Computed values

| Crystal | Symmetry | System | Theory | Remark | Result |
|---|---|---|---|---|---|
| TiAu | - | (100) film, about 14 Å thick, with Cu for the outermost Au | r2SCAN | - | density of states within about 0.2 eV of the Fermi level 0.737 states/eV per atom; spin polarisation near the Fermi level 25.75 %; largest spin moment on one atom 1.162 μB |
| SrRh2As2 | P21/c | (001) surface, 4.2 Å film | HSE06 | - | density of states within about 0.2 eV of the Fermi level 0.709 states/eV per atom |
| Co5 Cr1 | #12 | - | PBEsol+SOC | doubtful | density of states within about 0.2 eV of the Fermi level 1.337 states/eV per atom; largest spin moment on one atom 1.361 μB; largest orbital moment on one atom, in size 0.050 μB |
| Ca1 Cu1 La1 Ni1 | #38 | - | PBEsol | - | density of states within about 0.2 eV of the Fermi level 0.739 states/eV per atom; mean Fermi velocity 3.521 10⁵ m/s |
| Pt3 Sr2 Zn6 | #189 | (10-10) facet, t_film = 20.0 Å | r2SCAN | - | density of states within about 0.2 eV of the Fermi level 0.356 states/eV per atom |
| Ir2 Mg1 O6 | #136 | (001) facet, t_film = 9.3 Å | r2SCAN | - | density of states within about 0.2 eV of the Fermi level 0.667 states/eV per atom |
| In3 Ti1 | #139 | - | HISS | - | density of states within about 0.2 eV of the Fermi level 0.338 states/eV per atom; mean Fermi velocity 6.794 10⁵ m/s |
| D019 Co3Pt | P63/mmc | - | TASK | - | density of states within about 0.2 eV of the Fermi level 0.556 states/eV per atom; spin polarisation near the Fermi level -63.75 %; largest spin moment on one atom 2.020 μB |